PET-OMat-S (machine-learned potential) run on orthorhombic InPtZn (#74) finished: volume = 17.8 A^3/atom